DFT results

K2NaZnF6, (110)-cut slab, thickness t ≈ 9 Å by HSE03 → computed energy band gap 0.0 eV
CaAuIn [Pnma], (100) surface, 14.6 Å film by r2SCAN → computed energy band gap 0.0 eV
Co2Pt3 [I4/mmm], (110) surface, 5.7 Å thin film by HSE12s → computed energy band gap 0.0 eV
Sc4InC2S [P-6m2] by vdW-DF3-opt1 → computed energy band gap 0.0 eV
RbFeO6I [P312] by HSE06 → computed energy band gap 3.1 eV
WIr8 [I4/mmm], (001) surface, 7.7 Å film by HSE06 → computed energy band gap 0.0 eV
Be2GeSiAsP3 [P1] by r2SCAN → computed energy band gap 1.0 eV
Ba2Sr6Ca [C2/m], (100) surface, 12.6 Å thin film by HSE06 → computed energy band gap 0.0 eV
MgAgZn2 [I-4m2], (100) surface, 8.2 Å film by HISS → computed energy band gap 0.0 eV
Sc4Pd2NiZn [R-3m], (11-20) surface, 9.2 Å thin film by HSE06 → computed energy band gap 0.0 eV
ScAg3As2O8 [C2/m] by HSE06 (remark: doubtful: two programs disagree under PBEsol) → computed energy band gap 2.7 eV
NbRhAl2 [P4/mmm], (110) surface, 8.3 Å thin film by HSE06 → computed energy band gap 0.0 eV
Hf2CSb [P6_3/mmc], (11-20) surface, 5.1 Å thin film by HSE06 → computed energy band gap 0.0 eV
MoRuGe [P-6m2], (11-20) surface, 6.3 Å thin film by HSEsol+SOC → computed energy band gap 0.0 eV
Y2NiPdSi [Cm] by MS-B86bl → computed energy band gap 0.0 eV
Sc2RuCo [P4/mmm], (110) surface, 6.6 Å film by HSE06 → computed energy band gap 0.0 eV